gaseous CoCp(CO)(NH3), name: ammine(carbonyl)(cyclopentadienyl)cobalt by binary-encounter-Bethe (BEB) theory on G0W0 levels//ωB97X-D3(BJ) (remark: not checked against measurements; a ground state's spin is unsure) -> ionization rate constant K_iz for Maxwellian electrons at T_e = 2 eV 1.5e-15 m³/s, ionization rate constant K_iz for Maxwellian electrons at T_e = 3 eV 7.7e-15 m³/s, ionization rate constant K_iz for Maxwellian electrons at T_e = 5 eV 3.7e-14 m³/s, ionization rate constant K_iz for Maxwellian electrons at T_e = 10 eV 1.7e-13 m³/s
hydroxylated rutile SnO2(110), with 4.7 terminal OH and 4.7 bridging OH per nm², ordered monolayer of the silanetriol C10H7F17O3Si (O-H* + R-Si(OH)3 → O-Si(OH)2R* + H2O, R = 1H,1H,2H,2H-perfluorodecyl), 2.33 molecules per nm², 1 per cell by rev-vdW-DF2 (remark: not checked against measurements; sensitive to the slab's thickness; the silanes aren't cross-linked) -> average reaction energy per adsorbate (uncoated surface and gas as reference, negative = favourable) -1.12 eV, energy change per unit area on reaction of the gas with the uncoated surface (negative if energy is released) -2.6 eV/nm²
gaseous CoCl2(PMe3), name: dichloro(trimethylphosphine)cobalt by binary-encounter-Bethe (BEB) theory on G0W0 levels//ωB97X-D3(BJ) (remark: not checked against measurements) -> ionization rate constant K_iz for Maxwellian electrons at T_e = 2 eV 5.4e-16 m³/s, ionization rate constant K_iz for Maxwellian electrons at T_e = 3 eV 4.5e-15 m³/s, ionization rate constant K_iz for Maxwellian electrons at T_e = 5 eV 3e-14 m³/s, ionization rate constant K_iz for Maxwellian electrons at T_e = 10 eV 1.5e-13 m³/s
WO₂Cl₂ adsorbed on the silicon-terminated (112) face of tetragonal WSi₂ already covered with 12.9 oxygen atoms per square nanometer, in-plane cell area 1.24 nm² by RPBE//rev-vdW-DF2 (remark: the same calculation in rev-vdW-DF2 missed its lab check on clean surfaces; the surface itself rearranges; an adsorbed state may be short-lived; it may split as it lands; may include a further rebuilding of the surface) -> adsorption energy, with more negative values meaning stronger binding -0.11 eV
one Ne atom on freestanding graphene bearing a divacancy whose 4 pore-rim carbon atoms have been exchanged for N by transition-state theory on HSE06-D3(BJ) on r2SCAN+rVV10 geometries (remark: not checked against measurements; rough, by a factor of ten or more; no tunnelling) -> log10 of the through-sheet barrier-crossing rate (s⁻¹ per pore, from the gas phase at 1 bar, 25 °C) -51.2, log10 of the through-sheet barrier-crossing rate (s⁻¹ per pore, from the gas phase at 1 bar, 400 °C) -19.4
the product complex of the gas-phase abstraction NbH3Cp2 + O → NbH2Cp2 + OH, triplet by ωB97X-D3(BJ) -> ΔS with respect to the free reactants at 298 K and 1 bar -87.9 J/(mol K), sum of Hirshfeld charges on the atoms of the first reactant 0.20 e, N_α − N_β on the first reactant fragment 1.04
N_O near the a-HfO₂/a-InGaZn₄O₇ interface, 6.5 Å deep in the a-InGaZn₄O₇ layer measured from interface 2, bonded to 1 Ga, 1 In and 2 Zn by DFT-HSE06 (remark: one site in one model; a metastable level; the glass itself may hold the carrier; includes a wider rearrangement of the stack; not converged with the cell's size; this method missed its lab check) -> +1/0 trap level above the valence band edge of amorphous HfO₂ 1.70 eV, CTL (+1/0) depth below the a-HfO₂ CBM 3.86 eV
NiSi in Pnma, randomly placed Zr atoms on Si sites, Si-site fraction 12%, overall site fraction 6.2/100 by r2SCAN on PBEsol geometries (remark: many defects may have changed form on relaxing; a cell changed shape, which a film might not allow) -> estimated relative weight of Ni states in the Fermi-level PDOS 75 %, estimated relative weight of Si states in the Fermi-level PDOS 14 %, estimated relative weight of Zr states in the Fermi-level PDOS 11 %
amorphous In-Ga-Zn-O (In:Ga:Zn = 3:1:1), O atom (bonded to 2 In and 1 Ga; 3.01 Å from the defect) at an O vacancy (charge 0; the missing O was bonded to 4 In; nearest metals In at 1.8 Å, In at 1.9 Å, In at 2.3 Å, In at 2.8 Å and Zn at 3.8 Å) by DFT-r2SCAN (remark: not checked against measurements; a learned potential made the glass; the structure isn't a minimum in HSE06; includes a lasting rearrangement of the glass; with the core hole its sign may differ) -> initial-state O 1s core-level binding energy shift relative to the O average in the defect-free film -0.28 eV, O 1s BE shift (initial state only, same atom, defective minus pristine) -0.04 eV
wet-etch step in which aqueous HF₂⁻ breaks the Sc-N bond of the ScN cluster model Sc(OH)₂(H₂O)-NHSc(OH)₂(H₂O), 3 additional explicit water molecules, 1 M etchant, pathway in which the metal first binds the incoming group by PBE0-D3(BJ)/SMD//B3LYP-D4 (remark: this method missed its lab check; the change with temperature is unreliable; the metal has fewer neighbors than in many solids, so may react far more easily than its film; the metal may hold too few waters; ωB97M-V's barriers on metals are below measured ones; forms with a further bridge, which can be much lower, were left out) -> log₁₀(k_TST/s⁻¹) per bond (80 °C, [etchant] = 1 M) 7.0
α-cristobalite SiO₂(101) at a hydroxyl coverage of 4.9 nm⁻² (one OH per silanol Si), reaction O-B(OEt)2* + H2O → O-B(OH)(OEt)* + EtOH (co-reactant's ligand exchange; following O-H* + B(OEt)3 → O-B(OEt)2* + EtOH; the grafted B is bonded to one O of the surface), in-plane supercell area of 1.63 nm² by rev-vdW-DF2//r2SCAN+rVV10 (remark: r2SCAN+rVV10 missed its lab check on barriers) -> E_act (adsorbed reactants → TS) 0.70 eV, energy of the activated complex with the isolated reactants taken as zero 0.02 eV, reverse activation barrier E_a,r with respect to the adsorbed products 0.56 eV, overall activation energy (maximum energy increase from any state to any later state, including desorption) 1.00 eV
o-HfO₂ in Pca2₁, Hᵢ-Y_Hf pair, charge -2, C1 symmetry, local vibrational mode: the 2nd highest of 3 by DFT-r2SCAN -> ν_harm 1241 cm⁻¹, harmonic frequency calculated in the 96-atom host supercell with one k-point 1260 cm⁻¹, harmonic wavenumber with deuterium substituted for the hydrogen atom of the defect 904 cm⁻¹
baddeleyite (ZrO₂), Ga_Zr-Al_Zr pair, charge -1, spin 1/2, about C1 symmetry, nucleus: Zr with 7 O at 2.05 to 2.28 Å, 3.44 Å from the atom with the most spin by DD-PBE0 on HSE06 geometries (remark: this charge is never the stable one; the isotropic part lacks core polarization) -> axial hyperfine parameter b of ⁹¹Zr (defined by A∥ = a + 2b) -0.27 MHz
non-crystalline In-Ga oxide of metal composition In:Ga = 2:1, O atom (neighbours Ga at 1.91 Å (which has 4 O), Ga at 1.98 Å (5 O), In at 2.28 Å (6 O), In at 2.32 Å (6 O)), quenched structure 7, no defects by LAK ΔSCF on r2SCAN geometries (remark: not checked against measurements; a learned potential made the glass) -> core-electron binding energy shift ΔCEBE of O 1s from the O mean in the defect-free film 0.79 eV
TiSi₂ in Cmcm, W_Si, most favorable crystallographically distinct site, rich conditions limited only by the pure elements or spontaneous vacancies, no other intermetallics or compounds included by RPBE on r2SCAN geometries (remark: not checked against measurements) -> dissolution energy of W from bulk W (Ti-rich) 1.01 eV, dissolution energy of W from bulk W (Si-rich) 1.70 eV
α-Al₂O₃, Zn_Al-Ge_Al pair, charge -1, spin 1/2, about C3 symmetry, nucleus: Ge with 6 O at 1.99 to 2.07 Å, part of the defect and with the most spin by PBEsol on HSE06 geometries (remark: this charge is never the stable one) -> ⁷³Ge quadrupolar coupling constant 6.60 MHz, net spin within the atom's Voronoi cell 0.375 electrons